[hybrid DFT (HSE06)] orthorhombic BaPd₄B (space group No. 62), r2SCAN-optimized geometry with lattice parameters b < a < c: average Fermi velocity = 5.85 ×10⁵ m/s
[DFT (PBEsol)] monoclinic Ni₃Te₂ (space group No. 11), r2SCAN-optimized geometry with lattice parameters b < a < c: average Fermi velocity = 3.04 ×10⁵ m/s